Calculated properties

compound	symmetry	functional	ΔEf [eV per atom]
Hf2Sb3Te	Cm	r²SCAN+rVV10	-0.60
O₅PbTi₂	No. 59	HSE06	-2.67
Ba₂InO₆Ta	No. 225	HSE06	-2.77
Ge₇HoIr₃	No. 167	r²SCAN+rVV10	-0.50
YCu3O2(SeO3)2Cl	Pmmn	r²SCAN+U	-1.46
Fe₅Pd	No. 65	r2SCAN	-0.02
Bi₂In₂Sn	No. 12	r²SCAN+rVV10	0.09
Y4Pd3Ga	Pmm2	r2SCAN	-0.86
AsGePZn	No. 24	r²SCAN+rVV10	-0.24
Hf₂La₂O₅S₂	No. 139	r2SCAN	-3.45
MgGeAs2	I-42d	HSE06	-0.34
ZrSnGe	Cmcm	r2SCAN	-0.43
Nb2O2(SO4)3	Pna21	r²SCAN+rVV10	-1.91
CuNOSn	No. 26	HSE06	-0.35
Bi₄La₅Te	No. 71	r²SCAN+rVV10	-1.43
Al₇Ca₄Cr₂O₂₄SiY₂	No. 1	r²SCAN+U	-3.24